Computed values

Sn₂Si₃CGe₄(010) surface [Cm] (3.9 Å film) was studied in r2SCAN+D3(BJ) (remark: doubtful: it includes the strain energy of another functional's geometry), where its surface energy σ equals 0.79 J m-2. Within MS2, PbSiGe₂(11-20) surface [R3m] (8.3 Å film) (remark: doubtful: it includes the strain energy of another functional's geometry) is found to have a surface energy σ of 0.77 J m-2. The (110) surface of ReTe2 [Pa-3] (6.9 Å film) was studied in PBE (remark: doubtful: it includes the strain energy of another functional's geometry), where its surface energy σ equals 0.93 J m-2. TiVO₄(100) surface [Cmmm] (9.7 Å film) was studied in r²SCAN (remark: doubtful: it includes the strain energy of another functional's geometry), where its surface energy σ equals 0.77 J m-2. Within PET-OMat-S (machine-learned potential), the (110) surface of Na3Cl2Br [I4/mmm] (8.6 Å film) is found to have a surface energy σ of 0.12 J m-2. Within LDA, Ni(111) surface (5.9 Å film) is found to have a surface energy σ of 2.54 J m-2. In the lab, Ni (Fm-3m) shows a mean surface energy of 2.28 J/m². ordered PtGe₀.₅Si₀.₅(001) surface [P2₁/c] (11.0 Å film) was studied in r2SCAN+rVV10 (remark: doubtful: it includes the strain energy of another functional's geometry), where its surface energy σ equals 1.63 J m-2. Within LDA, CoNiSi₂(010) surface [Pmn2₁] (15.4 Å film) is found to have a surface energy σ of 3.09 J m-2. Within r²SCAN, In₃As₂Sb(100) surface [I-4m2] (8.8 Å film) is found to have a surface energy σ of 0.50 J m-2. Within PBE, the (001) surface of α-MoSi2 [I4/mmm] (3.9 Å film) is found to have a surface energy σ of 2.28 J m-2. Within PBE, ordered PbSe₀.₅Te₀.₅(11-20) surface [R-3m] (9.0 Å film) is found to have a surface energy σ of 0.23 J m-2. The (11-20) surface of ZnSiCS [R3m] (8.2 Å film) was studied in PBEsol+D3(BJ) (remark: doubtful: it includes the strain energy of another functional's geometry), where its surface energy σ equals 1.48 J m-2. The (010) surface of Ga3P2Sb [Imm2] (12.2 Å film) was studied in r2SCAN+rVV10 (remark: doubtful: it includes the strain energy of another functional's geometry), where its surface energy σ equals 1.01 J m-2. The (100) surface of GeSiO4 [Cmmm] (12.1 Å film) was studied in LDA (remark: doubtful: it includes the strain energy of another functional's geometry), where its surface energy σ equals 1.60 J m-2. Within SevenNet-l3i5 (machine-learned potential), CoAs(010) surface [Pnma] (3.5 Å film) is found to have a surface energy σ of 0.65 J m-2. L10-ordered MnGa(101) surface (13.1 Å film) was studied in PBEsol (remark: doubtful: it includes the strain energy of another functional's geometry), where its surface energy σ equals 1.67 J m-2. Within PET-MAD-S 1.6 (machine-learned potential), ZrPtGe₂(010) surface [Pmn2₁] (6.2 Å film) is found to have a surface energy σ of 1.20 J m-2. PdPtGeSi(100) surface [Pmn2₁] (7.1 Å film) was studied in PBEsol, where its surface energy σ equals 1.54 J m-2. LaAgCoGe₂(100) surface [I-4m2] (6.3 Å film) was studied in PBEsol, where its surface energy σ equals 1.33 J m-2. CuPt-ordered Al₀.₅Ga₀.₅As(11-20) surface (8.1 Å film) was studied in WC (remark: doubtful: it includes the strain energy of another functional's geometry), where its surface energy σ equals 0.76 J m-2. KAgIn₂Se₂(11-20) surface [P-3m1] (6.1 Å film) was studied in SevenNet-0 (machine-learned potential), where its surface energy σ equals 0.27 J m-2. LiAg₂(0001) surface [P-3m1] (13.7 Å film) was studied in rSCAN (remark: doubtful: it includes the strain energy of another functional's geometry), where its surface energy σ equals 0.74 J m-2. Mg₂LaNi(001) surface [Cmcm] (16.5 Å film) was studied in PBEsol, where its surface energy σ equals 1.01 J m-2. Within MACE-MPA-0 (machine-learned potential), the (11-20) surface of AuAgAl [R3m] (4.4 Å film) is found to have a surface energy σ of 0.85 J m-2.